When La2SeSF2 [Imm2] is calculated with RPA@r2SCAN, the mixing enthalpy with respect to P-6m2 LaSF and P-6m2 LaSeF is 9.223 meV atom⁻¹.